With r2SCAN with a full core hole, we obtain for an O atom (neighbours Ga at 1.83 Å (which has 4 O), Ga at 1.90 Å (5 O), Zn at 2.20 Å (5 O)) in amorphous 1:4:1 indium-gallium-zinc oxide (defect-free, quenched sample 4, rearranged to a lower form, 1 eV broadening, energy scale calibrated to ZnO's measured peak) (remark: not checked against measurements; a learned potential made the glass) an oxygen K-edge photoabsorption cross section at peak 1 of 3 of 1.44 Mb, a peak absorption cross section at the oxygen K edge (2nd peak out of 3) of 0.62 Mb and a σ_peak (O K-edge XAS, peak 3 of 3) of 0.61 Mb.